Within GLLB-SC, Be4Se3S (space group P-43m) (-2% isotropic strain within the (111) plane) is found to have a calculated bandgap energy of 3.9 eV.
Within DFT (LDA), ZrTiNb4N6 (space group C2) (at 3 GPa) is found to have a N(E) within ~0.4 eV of EF of 0.380 states/eV per atom.